DFT results

amorphous Pb0.48Te0.52Ox by DFT-r2SCAN (remark: a learned potential made the glass) -> zero-frequency dielectric constant 19.8
amorphous Zn57In30W13 oxide by r2SCAN with HSE06's shift (remark: a learned potential made the glass) -> calculated Tauc-plot optical bandgap 2.87 eV, n(633 nm) 2.077
Co–Ni–P glass (56 at.% Co, 20 at.% Ni and 24 at.% P) by DFT-r2SCAN (remark: a learned potential made the glass) -> ρ 7.947 g/cm3, mean coordination number (MCN) 11.8, mean bond distance 2.470 Å, energy of formation -0.187 eV/atom
amorphous Sb38Ge5Se57 by r2SCAN with HSE06's shift (remark: a learned potential made the glass) -> n(1550 nm) 3.370
amorphous Si-Al-O-N (cation ratio Si:Al = 71:29, N/(N+O) = 0.71) by r2SCAN+rVV10 (remark: a learned potential made the glass) -> ρ 2.977 g/cm3, tensile modulus 206 GPa, mean cation coordination number 4.05, mean bond distance 1.758 Å, energy of formation -1.62 eV/atom
amorphous Ta0.56Si0.35Hf0.09Ox by r2SCAN+rVV10 (remark: a learned potential made the glass) -> ρ 5.639 g/cm3, tensile modulus 77.7 GPa, mean cation coordination number 4.95, mean bond distance 1.856 Å, energy of formation -3.04 eV/atom
amorphous As–Se (29 at.% As and 71 at.% Se) by r2SCAN with HSE06's shift (remark: a learned potential made the glass; this method failed a lab check: Tauc gap, between like materials) -> calculated Tauc-plot optical bandgap 1.55 eV
amorphous Si-Al-Y-O-N (cation ratio Si:Al:Y = 51:38:11, N/(N+O) = 0.41) by DFT-r2SCAN (remark: a learned potential made the glass) -> zero-frequency dielectric constant 9.15
amorphous Si0.35Sr0.24Ti0.22Al0.19Ox by DFT-r2SCAN (remark: a learned potential made the glass) -> zero-frequency dielectric constant 9.85
amorphous Ge–As–Te–Se (18 at.% Ge, 23 at.% As, 7 at.% Te and 52 at.% Se) by DFT-r2SCAN (remark: a learned potential made the glass) -> zero-frequency dielectric constant 11.1
amorphous Si-Zr-La-O-N (cation ratio Si:Zr:La = 66:19:15, N/(N+O) = 0.35) by r2SCAN+rVV10 (remark: a learned potential made the glass) -> ρ 3.967 g/cm3, tensile modulus 119 GPa, mean cation coordination number 4.94, mean bond distance 1.999 Å, energy of formation -2.50 eV/atom
amorphous Al-Si-Y-O-N (cation ratio Al:Si:Y = 52:30:18, N/(N+O) = 0.13) by r2SCAN with HSE06's shift (remark: a learned potential made the glass) -> calculated Tauc-plot optical bandgap 5.45 eV, n(633 nm) 1.749
amorphous Ti0.71Nb0.29Ox by DFT-r2SCAN (remark: a learned potential made the glass) -> zero-frequency dielectric constant 30.4
amorphous zirconium silicon oxide (Si/(Zr+Si) = 0.21) by DFT-r2SCAN (remark: a learned potential made the glass) -> zero-frequency dielectric constant 19.2
amorphous AlBOx (Al:B = 70:30) by DFT-r2SCAN (remark: a learned potential made the glass) -> zero-frequency dielectric constant 6.73
amorphous Zn0.4Sn0.31In0.18Al0.11Ox by DFT-r2SCAN (remark: a learned potential made the glass) -> zero-frequency dielectric constant 14.0